According to r2SCAN+rVV10, Sr4SbAsN in Cmcm has an electric field gradient V$_{zz}$ at Sb of -2.13 ×10²¹ V/m², a η$_Q$(Sb) of 0.35, a size of the Sb NMR quadrupolar coupling C$_Q$ of 27.9 MHz, a Sb NQR frequency ν$_{NQR}$ (highest line) of 8.18 MHz, an electric field gradient V$_{zz}$ at As of -1.97 ×10²¹ V/m² and a η$_Q$(As) of 0.22.
At the r2SCAN level, Bi$_3$BO$_6$ in Pnma shows an average Bader volume per Bi atom of 19.7 Å^3, an average Bader volume per B atom of 1.3 Å^3 and an average Bader volume per O atom of 14.6 Å^3.